Computed values

GaAl₃As₂Sb₂ (space group R3m, no. 160), neutral point defect V_Al (site 3 of 3), 32-site supercell, all Δμ = 0 relative to the elemental phases | DFT (PBEsol) (remark: doubtful) | formation energy: 2.20 eV
InGa₆P₃As₄ (space group P1, no. 1), neutral point defect V_Ga (site 6 of 6), 28-site supercell, all Δμ = 0 relative to the elemental phases | HSE06 hybrid DFT (remark: doubtful: it includes the strain energy of another functional's geometry) | formation energy: 4.68 eV
In₃Ga₄AlSb₈ (space group Cm, no. 8), neutral point defect V_Ga (site 4 of 4), 48-site supercell, all Δμ = 0 relative to the elemental phases | r2SCAN+rVV10 (remark: doubtful: it includes the strain energy of another functional's geometry) | formation energy: 2.61 eV
CsRu₂As₂ (space group I4/mmm, no. 139), neutral point defect Oᵢ, 25-site supercell, all Δμ = 0 relative to the elemental phases | SevenNet-l3i5 (machine-learned potential) | formation energy: -1.80 eV
Sn₇Ge₃Si₄ (space group P1, no. 1), neutral point defect V_Ge (site 1 of 3), 42-site supercell, all Δμ = 0 relative to the elemental phases | AM05 (remark: doubtful: it includes the strain energy of another functional's geometry) | formation energy: 1.77 eV
Hf₃BSe₃ (space group P2₁/m, no. 11), neutral point defect V_B, 28-site supercell, all Δμ = 0 relative to the elemental phases | r2SCAN meta-GGA | formation energy: 2.94 eV
Sr₂Rh₃PdGe₄ (space group P4̄m2, no. 115), neutral point defect V_Ge (site 2 of 3), 30-site supercell, all Δμ = 0 relative to the elemental phases | PET-OMAD-S (machine-learned potential) | formation energy: 1.78 eV
PtCuZn₃Sn₂ (space group P6₃/mmc, no. 194), neutral point defect Zn_Sn, 42-site supercell, all Δμ = 0 relative to the elemental phases | r2SCAN meta-GGA (remark: doubtful) | formation energy: -0.19 eV
TiMoPd₆ (space group Pmm2, no. 25), neutral point defect Mo_Ti, 32-site supercell, all Δμ = 0 relative to the elemental phases | PET-OMAD-S (machine-learned potential) | formation energy: 2.30 eV
MgSc₂Zn (space group P4/mmm, no. 123), neutral point defect Sc_Mg, 32-site supercell, all Δμ = 0 relative to the elemental phases | r2SCAN+D3(BJ) | formation energy: 0.69 eV
Zr₃SSe₅ (space group P3m1, no. 156), neutral point defect Oᵢ, 36-site supercell, all Δμ = 0 relative to the elemental phases | rVV10 | formation energy: -1.81 eV
ZnGa₂S₂Te₂ (space group P1, no. 1), neutral point defect Ga_Zn, 35-site supercell, all Δμ = 0 relative to the elemental phases | r2SCAN meta-GGA | formation energy: 1.47 eV
Zr₄InN₂ (space group Cmcm, no. 63), neutral point defect V_N, 28-site supercell, all Δμ = 0 relative to the elemental phases | DFT (PBEsol) (remark: doubtful: it relaxed to a cell whose proportions differ from the given one's by over 8%) | formation energy: 4.36 eV
Zr₆C₃O₂ (space group C2/m, no. 12), neutral point defect V_C (site 1 of 2), 33-site supercell, all Δμ = 0 relative to the elemental phases | r2SCAN meta-GGA | formation energy: 3.06 eV
monoclinic NaOH, neutral point defect V_O, 24-site supercell, all Δμ = 0 relative to the elemental phases | rSCAN (remark: doubtful: it includes the strain energy of another functional's geometry) | formation energy: 3.84 eV
Zr₂RuGe₂ (space group P4/mbm, no. 127), neutral point defect V_Ru, 30-site supercell, all Δμ = 0 relative to the elemental phases | DFT (PBEsol) | formation energy: 2.22 eV
InGa₂P₃ (space group P2, no. 3), neutral point defect V_Ga (site 3 of 3), 24-site supercell, all Δμ = 0 relative to the elemental phases | DFT-LDA (remark: doubtful: it includes the strain energy of another functional's geometry) | formation energy: 4.26 eV
Mg₂Y₃Au₃Zn (space group Cm, no. 8), neutral point defect V_Au (next to 2 Mg, 6 Y and 1 Zn), 27-site supercell, all Δμ = 0 relative to the elemental phases | SevenNet-l3i5 (machine-learned potential) | formation energy: 2.19 eV
In₄Ga₂As₅Sb (space group P1, no. 1), neutral point defect V_In (site 1 of 4), 24-site supercell, all Δμ = 0 relative to the elemental phases | vdW-DF3-opt1 (remark: doubtful: it includes the strain energy of another functional's geometry) | formation energy: 2.90 eV
BaPd₂Bi₃ (space group R3̄m, no. 166), neutral point defect Nᵢ, 24-site supercell, all Δμ = 0 relative to the elemental phases | TM (remark: doubtful: it includes the strain energy of another functional's geometry) | formation energy: 2.90 eV
Pt₅S₄Se₅Te (space group P3m1, no. 156), neutral point defect S_Pt (site 4 of 5), 45-site supercell, all Δμ = 0 relative to the elemental phases | r2SCAN+D3(BJ) | formation energy: 2.19 eV
Cr₄GeSe₈ (space group F4̄3m, no. 216), neutral point defect V_Cr, 26-site supercell, all Δμ = 0 relative to the elemental phases | PET-OMat-S (machine-learned potential) | formation energy: 2.19 eV
Ca₅MgZn₂ (space group Fmmm, no. 69), neutral point defect Znᵢ, 32-site supercell, all Δμ = 0 relative to the elemental phases | DFT-LDA (remark: doubtful: it includes the strain energy of another functional's geometry) | formation energy: -0.11 eV
Mg₂Cd₆S₃Se₅ (space group Cm, no. 8), neutral point defect Se_S (site 3 of 3), 32-site supercell, all Δμ = 0 relative to the elemental phases | PET-MAD-S 1.6 (machine-learned potential) | formation energy: 0.16 eV